Simulation summary

r2SCAN with a full core hole predicts that an O atom (neighbours Ga at 1.95 Å (which has 5 O), In at 2.07 Å (5 O), In at 2.07 Å (6 O)) in a-InGaZnO4 at a low density of 5.24 g/cm³ (defect-free, quenched sample 6, 1 eV broadening, energy scale calibrated to ZnO's measured peak) (remark: such values missed their lab check; a learned potential made the glass) has an onset of the O K-edge absorption (where the cross-section reaches 0.25 Mb) of 531.44 eV, a centroid of the O K-edge absorption (over 528 to 548 eV) of 538.45 eV, a peak energy of the O K-edge absorption (1st of 4 peaks) of 533.5 eV, a peak energy of the O K-edge absorption (2nd of 4 peaks) of 535.4 eV, a peak energy of the O K-edge absorption (3rd of 4 peaks) of 537.9 eV and a peak energy of the O K-edge absorption (4th of 4 peaks) of 540.1 eV.